When NaCuAsO₄ (space group I4̄, No. 82) is calculated with MACE-MPA-0 (machine-learned potential), the lowest optical phonon frequency at Γ (imaginary shown as negative) is 80.41 cm-1. We ran MACE-MPA-0 (machine-learned potential) on ordered PdGe₀.₅Si₀.₅ (space group Fm3̄m, No. 225) and found that its lowest optical phonon frequency at Γ (imaginary shown as negative) is 71.96 cm-1. We ran HSE06 on Na₃H₂F (space group I4/mmm, No. 139) and found that its lowest optical phonon frequency at Γ (imaginary shown as negative) is 128.2 cm-1. We ran r2SCAN on Cs2PtCl2Br2 (space group Pmm2) and found that its lowest optical phonon frequency at Γ (imaginary shown as negative) is 51.13 cm-1, its relative permittivity εr (electronic contribution, averaged over directions) is 2.654 and its long-wavelength refractive index n∞ averaged over polarisation directions is 1.629. When NaSr₂AcTe₂Se₂ (space group P2/m, No. 10) ([010] axis strained uniaxially by +2%) is calculated with PBEsol, the lowest optical phonon frequency at Γ (imaginary shown as negative) is 41.80 cm-1. When MoGeO₂ (space group R3̄m, No. 166) is calculated with HSE12s, the lowest optical phonon frequency at Γ (imaginary shown as negative) is 86.38 cm-1. We ran r2SCAN on NbVO₅ (space group Pmn2₁, No. 31) (+2.4% biaxial strain parallel to (001)) and found that its lowest optical phonon frequency at Γ (imaginary shown as negative) is -77.59 cm-1, its relative permittivity εr (electronic contribution, averaged over directions) is 4.845 and its long-wavelength refractive index n∞ averaged over polarisation directions is 2.201. When VSb2 (space group I4/mcm) is calculated with SG4, the lowest optical phonon frequency at Γ (imaginary shown as negative) is 112.7 cm-1.